r2SCAN ΔSCF on HSE06 geometries run on pseudomorphic Si0.5Ge0.5 on Si(001), Ge atom (bonded to 2 Ge at 2.46 Å and 1 Si at 2.46 Å; 2.1 Å from the defect's centre; 4.7 Å into the Si0.5Ge0.5 from the interface) at a Si vacancy (charge -2; 3.5 Å into the Si0.5Ge0.5 from the interface) in a stack (remark: atoms' shifts narrowly missed their lab check; one small model of the interface) finished: Ge 2p binding energy shift with respect to the same atom without the defect = -0.96 eV
PBEsol ΔSCF on r2SCAN geometries run on α-quartz GeO2 in P3121, vacancy of O next to interstitial H, charge -1, atom: Ge with 3 O at 1.78 to 1.80 Å and 1 Ge at 2.51 Å, 1.5 Å from the defect (remark: such values missed their lab check) finished: binding-energy shift of the Ge 2p photoemission peak from its position in the defect-free material = -1.24 eV
HSE06 ΔSCF on r2SCAN geometries run on diamond-cubic Ge in Fd-3m, Pd on Ge's site, at the measured lattice, charge 0, atom: Ge with 1 Pd at 2.41 Å and 3 Ge at 2.45 to 2.48 Å, 2.4 Å from the defect (remark: such values missed their lab check; the ground state's spin is unsure; one k-point can split like atoms by about 0.3 eV; less sure, as charge may have moved towards the hole) finished: binding-energy shift of the Ge 2p photoemission peak from its position in the defect-free material = -0.08 eV
HSE06 ΔSCF run on model structure 2 for the GeO₂-on-Ge(001) system, Ge atom (bonded to 5 O at 1.78 to 1.88 Å; 1.9 Å from the defect's centre; 5.0 Å into the amorphous GeO2 from the interface) at an O dangling bond (backed by one Ge) (charge -1; 4.4 Å into the amorphous GeO2 from the interface) in a stack (remark: atoms' shifts narrowly missed their lab check; one small model of the interface) finished: Ge 2p binding energy shift with respect to the same atom without the defect = -1.21 eV